Simulation summary

compound, space group, system, functional, remark, result
FeSe, -, "2D sheet, uniaxially strained by +1% along a shortest lattice vector", GGA-PBE, doubtful, mean distance to the nearest neighbour 2.308 Å; height between the outermost atoms 2.781 Å; shortest distance from Se to its first shell of neighbours 2.308 Å; longest distance from Se to its first shell of neighbours 2.316 Å; transverse strain in the plane -0.371 %
monoclinic Ga5AlP6, Pm, "(001) biaxial strain, ε∥ = +3%, ε⊥ = 0", GGA-PBEsol, -, mean distance to the nearest neighbour 2.380 Å; shortest distance from P to its first shell of neighbours 2.376 Å; longest distance from P to its first shell of neighbours 2.415 Å
SiO2, Ima2, "-3.6% biaxial strain in the (001) plane, other dimensions held", GGA-PBEsol, -, mean distance to the nearest neighbour 1.611 Å; shortest distance from O to its first shell of neighbours 1.602 Å; longest distance from O to its first shell of neighbours 1.626 Å
tetragonal NaInRe2O8, I-4, fixed NaAuRe2O8 cell, GGA-PBEsol, -, mean distance to the nearest neighbour 1.868 Å; mean distance from the In site to its 8 nearest neighbours 2.574 Å
hexagonal TiSe, P6_3/mmc, fixed TiTe cell, GGA-PBEsol, -, mean distance to the nearest neighbour 2.755 Å; mean distance from the Se site to its 6 nearest neighbours 2.755 Å
trigonal ordered Cs0.5Rb0.5Cl, P-3m1, "(0001) biaxial strain, ε∥ = +3%, ε⊥ = 0", GGA-PBEsol, -, mean distance to the nearest neighbour 3.397 Å; shortest distance from Rb to its first shell of neighbours 3.367 Å; longest distance from Rb to its first shell of neighbours 3.367 Å
ordered MoTe1.5S0.5, -, "2D sheet, in-plane εxx = εyy = +1.2%", r2SCAN meta-GGA, -, mean distance to the nearest neighbour 2.574 Å; height between the outermost atoms 3.699 Å; shortest distance from S to its first shell of neighbours 2.412 Å; longest distance from S to its first shell of neighbours 2.443 Å
ZnSnPSb, Pmm2, on the lattice of ZnSnPAs, r2SCAN meta-GGA, -, mean distance to the nearest neighbour 2.406 Å; mean distance from the Sb site to its 4 nearest neighbours 2.598 Å
SnPb2SeTe2, P-3m1, "+2.4% uniaxial strain along [11-20], other dimensions held", r2SCAN meta-GGA, -, mean distance to the nearest neighbour 3.143 Å; shortest distance from Pb to its first shell of neighbours 3.102 Å; longest distance from Pb to its first shell of neighbours 3.288 Å
tetragonal Co2NiCu2Al5, P4mm, "(001) biaxial strain, ε∥ = +1.5%, ε⊥ = 0", GGA-PBEsol, -, mean distance to the nearest neighbour 2.499 Å; shortest distance from Cu to its first shell of neighbours 2.578 Å; longest distance from Cu to its first shell of neighbours 3.009 Å
orthorhombic ordered In0.4Ga0.6As, Imm2, "(001) biaxial strain, ε∥ = -2.4%, ε⊥ = 0", r2SCAN meta-GGA, -, mean distance to the nearest neighbour 2.453 Å; shortest distance from Ga to its first shell of neighbours 2.417 Å; longest distance from Ga to its first shell of neighbours 2.443 Å
tetragonal Ba2YCu3O8, P4/mmm, "(001) biaxial strain, ε∥ = +2%, ε⊥ = 0", r2SCAN meta-GGA, -, mean distance to the nearest neighbour 2.133 Å; shortest distance from Ba to its first shell of neighbours 2.767 Å; longest distance from Ba to its first shell of neighbours 2.803 Å
rhombohedral CrVO3, R3c, +1.5% [1-100]/[11-20] shear strain, GGA-PBE, -, mean distance to the nearest neighbour 1.963 Å; shortest distance from Cr to its first shell of neighbours 1.970 Å; longest distance from Cr to its first shell of neighbours 2.041 Å
monoclinic MnFeP2O6, Cm, fixed MnFeAs2O6 cell, GGA-PBE, -, mean distance to the nearest neighbour 1.725 Å; mean distance from the P site to its 3 nearest neighbours 1.675 Å
orthorhombic ordered Ge0.1Si0.9, Imm2, +2.25% [100]/[001] shear strain, GGA-PBEsol, -, mean distance to the nearest neighbour 2.350 Å; shortest distance from Ge to its first shell of neighbours 2.376 Å; longest distance from Ge to its first shell of neighbours 2.399 Å
orthorhombic MnFePtNi5, Immm, "uniaxially strained by +2% along [001], zero transverse strain", GGA-PBEsol, -, mean distance to the nearest neighbour 2.532 Å; shortest distance from Ni to its first shell of neighbours 2.532 Å; longest distance from Ni to its first shell of neighbours 2.554 Å
NbSe2, -, "sheet, +1.2% biaxial strain in its plane", GGA-PBEsol, -, mean distance to the nearest neighbour 2.597 Å; height between the outermost atoms 3.317 Å; shortest distance from Nb to its first shell of neighbours 2.597 Å; longest distance from Nb to its first shell of neighbours 2.597 Å
trigonal Hf2TaSe6, P-3m1, +2.25% [11-20]/[1-100] shear strain, rev-vdW-DF2, -, mean distance to the nearest neighbour 2.643 Å; shortest distance from Ta to its first shell of neighbours 2.631 Å; longest distance from Ta to its first shell of neighbours 2.645 Å
ordered GaSe0.5S0.5, -, "2D sheet, in-plane εxx = εyy = +4.5%", GGA-PBEsol, -, mean distance to the nearest neighbour 2.444 Å; height between the outermost atoms 4.566 Å; shortest distance from Ga to its first shell of neighbours 2.419 Å; longest distance from Ga to its first shell of neighbours 2.491 Å
Pb2SbVO6, Amm2, "+2% uniaxial strain along [010], other dimensions held", GGA-PBEsol, -, mean distance to the nearest neighbour 2.057 Å; shortest distance from O to its first shell of neighbours 1.917 Å; longest distance from O to its first shell of neighbours 2.129 Å
CdSnSiGeO7, P1, "+2% biaxial strain in the (001) plane, other dimensions held", GGA-PBE, -, mean distance to the nearest neighbour 1.794 Å; shortest distance from O to its first shell of neighbours 1.638 Å; longest distance from O to its first shell of neighbours 1.796 Å
InSbSeTe2, -, 2D sheet, GGA-PBE, -, mean distance to the nearest neighbour 2.885 Å; height between the outermost atoms 6.936 Å; lattice constant a 4.195 Å; lattice constant b 7.352 Å; mean distance from the In site to its 6 nearest neighbours 2.930 Å
tetragonal Pb2ZrSnO6, P4mm, "uniaxially strained by -3.6% along [001], zero transverse strain", GGA-PBEsol, -, mean distance to the nearest neighbour 2.123 Å; shortest distance from Zr to its first shell of neighbours 1.961 Å; longest distance from Zr to its first shell of neighbours 2.076 Å
monoclinic ordered Co2Si0.75Ge0.25, Pm, "uniaxially strained by -3% along [010], zero transverse strain", GGA-PBEsol, -, mean distance to the nearest neighbour 2.263 Å; shortest distance from Ge to its first shell of neighbours 2.284 Å; longest distance from Ge to its first shell of neighbours 2.547 Å
LaScO3, P-3m1, on the lattice of LaYO3, GGA-PBEsol, -, mean distance to the nearest neighbour 2.251 Å; mean distance from the Sc site to its 4 nearest neighbours 2.179 Å
Bi2Te3, -, 2D sheet, GGA-PBE, -, mean distance to the nearest neighbour 3.121 Å; height between the outermost atoms 7.572 Å; lattice constant a 4.423 Å; mean distance from the Te site to its first shell of neighbours 3.181 Å
tetragonal Sr2MoCrO6, P4/mmm, "(001) biaxial strain, ε∥ = +2%, ε⊥ = 0", DFT-LDA, not the ground state, mean distance to the nearest neighbour 2.077 Å; shortest distance from Mo to its first shell of neighbours 1.920 Å; longest distance from Mo to its first shell of neighbours 1.973 Å
monoclinic In3NPAs, Cm, "uniaxially strained by +1.6% along [001], zero transverse strain", GGA-PBE, -, mean distance to the nearest neighbour 2.357 Å; shortest distance from P to its first shell of neighbours 2.567 Å; longest distance from P to its first shell of neighbours 2.601 Å
monoclinic ordered W0.5Mo0.5Te2, P2_1/m, +3% [100]/[010] shear strain, PBE+D3(BJ), -, mean distance to the nearest neighbour 2.732 Å; shortest distance from W to its first shell of neighbours 2.714 Å; longest distance from W to its first shell of neighbours 2.896 Å
Cu2AuSn, Fm-3m, on the lattice of Cu2CoSn, r2SCAN meta-GGA, doubtful, mean distance to the nearest neighbour 2.608 Å; mean distance from the Au site to its 8 nearest neighbours 2.608 Å
monoclinic ordered Sn0.125Ge0.875, Cm, "(001) biaxial strain, ε∥ = +2%, ε⊥ = 0", GGA-PBEsol, -, mean distance to the nearest neighbour 2.505 Å; shortest distance from Sn to its first shell of neighbours 2.616 Å; longest distance from Sn to its first shell of neighbours 2.670 Å
In4AlN3As2, R3m, on the lattice of In4AlN3P2, GGA-PBE, -, mean distance to the nearest neighbour 2.210 Å; mean distance from the As site to its 4 nearest neighbours 2.535 Å